## gas-phase reaction TaBr → Ta + Br
ωB97M(2)//PBE0-D3(BJ) results
remark: spin-orbit coupling is treated only roughly; a ground state's spin is unsure
bond dissociation enthalpy at 298 K: 337.9 kJ mol⁻¹

## the gas-phase reaction ZrCp2Cl2 → ZrCpCl2 + Cp
CCSD(T)//PBE0-D3(BJ) results
remark: not checked against measurements
bond dissociation enthalpy at 298 K: 377.8 kJ mol⁻¹

## gas-phase reaction CoBr3 → CoBr2 + Br
CCSD(T)//PBE0-D3(BJ) results
remark: a large T1 diagnostic
bond dissociation enthalpy at 298 K: 139.4 kJ mol⁻¹

## the gas-phase reaction NbEtF4 → NbF4 + Et
ωB97M(2)//PBE0-D3(BJ) results
remark: not checked against measurements
bond dissociation enthalpy at 298 K: 221.9 kJ mol⁻¹

## gas-phase reaction TeHMe → TeH + Me
CCSD(T)//PBE0-D3(BJ) results
remark: spin-orbit coupling is treated only roughly
bond dissociation enthalpy at 298 K: 219.4 kJ mol⁻¹

## gas-phase reaction Ir(dmp)3 → Ir(dmp)2 + dmp, dmp: 3-dimethylaminopropyl
ωB97M(2)//PBE0-D3(BJ) results
remark: not checked against measurements
bond dissociation enthalpy at 298 K: 307.6 kJ mol⁻¹

## gas-phase reaction SnCl(OiPr)3 → SnCl(OiPr)2 + OiPr
PBE0-D3(BJ) results
remark: not checked against measurements
bond dissociation enthalpy at 298 K: 298.4 kJ mol⁻¹
reaction entropy at 298 K and 1 bar: 212 J/(mol K)

## gas-phase reaction HfF → Hf + F
r2SCAN-D4//PBE0-D3(BJ) results
remark: not checked against measurements; spin-orbit coupling is treated only roughly; the program warned about an electronic state
bond dissociation enthalpy at 298 K: 650.3 kJ mol⁻¹

## the gas-phase reaction ScCl2(NEt2) → ScCl2 + NEt2
r2SCAN-D4//PBE0-D3(BJ) results
remark: not checked against measurements
bond dissociation enthalpy at 298 K: 357.7 kJ mol⁻¹

## gas-phase reaction Cu(hfac)2(thf) → Cu(hfac)2 + THF, hfac: hexafluoroacetylacetonato, thf: tetrahydrofuran
r2SCAN-D4//PBE0-D3(BJ) results
remark: this method missed its lab check
bond dissociation enthalpy at 298 K: 58.8 kJ mol⁻¹

## gas-phase reaction ZrH4 → ZrH3 + H
PBE0-D3(BJ) results
remark: not checked against measurements
bond dissociation enthalpy at 298 K: 291.1 kJ mol⁻¹
reaction entropy at 298 K and 1 bar: 127 J/(mol K)

## gas-phase reaction MnCp(CO)2(py) → MnCp(CO)(py) + CO, py: pyridine
ωB97M(2)//PBE0-D3(BJ) results
remark: this method missed its lab check; far from the other functionals; a ground state's spin is unsure
bond dissociation enthalpy at 298 K: 267.3 kJ mol⁻¹